Calculated properties

pyrochlore Lu2Ti2O7 [Fd-3m]; DFT (r2SCAN); Pugh's ratio B/G: 1.89; longitudinal acoustic velocity: 6.96 km s⁻¹; transverse acoustic velocity: 3.88 km s⁻¹; Debye-averaged speed of sound: 4.32 km s⁻¹; θD: 572 K; minimum lattice thermal conductivity κ_min: 1.6 W/m-K
GaAlCrF6 [C2]; r2SCAN+U; Pugh's ratio B/G: 2.60; longitudinal acoustic velocity: 3.87 km s⁻¹; transverse acoustic velocity: 1.95 km s⁻¹; Debye-averaged speed of sound: 2.19 km s⁻¹; θD: 264 K; minimum lattice thermal conductivity κ_min: 0.71 W/m-K
Ca2YMgS4 [P2/m]; DFT (r2SCAN) (remark: metallic, and in good metals electrons carry most of the heat); Pugh's ratio B/G: 1.54; longitudinal acoustic velocity: 6.61 km s⁻¹; transverse acoustic velocity: 3.90 km s⁻¹; Debye-averaged speed of sound: 4.32 km s⁻¹; θD: 465 K; minimum lattice thermal conductivity κ_min: 1.0 W/m-K
Dy5(BO3)2F9 [C2/c]; DFT (r2SCAN); Pugh's ratio B/G: 2.15; longitudinal acoustic velocity: 5.43 km s⁻¹; transverse acoustic velocity: 2.91 km s⁻¹; Debye-averaged speed of sound: 3.25 km s⁻¹; θD: 430 K; minimum lattice thermal conductivity κ_min: 1.2 W/m-K